compound; symmetry; method; result
Cm4Rh3Cu; Pmm2, #25; r2SCAN meta-GGA; worst-axis ρ_0λ 27.8 ×10⁻¹⁶ Ω m²
cerium bismuth neptunium oxide (CeBi2NpO8); P-1, #2; r2SCAN meta-GGA; calculated energy gap 0.95 eV
MgZn2Cl6; Ibam; r²SCAN+rVV10; "electric field gradient V_zz at Mg -0.71 ×10²¹ V/m²; EFG asymmetry (Mg) 0.95; magnitude of the Mg quadrupole coupling constant 3.42 MHz; highest nuclear quadrupole resonance frequency of magnesium 0.911 MHz; electric field gradient V_zz at Zn -1.62 ×10²¹ V/m²; EFG asymmetry (Zn) 0.81"
TaW2Se2S4; P3m1, #156; HSE06 hybrid DFT; largest absolute integrated magnetization in any Ta atomic sphere 0.36 μ_B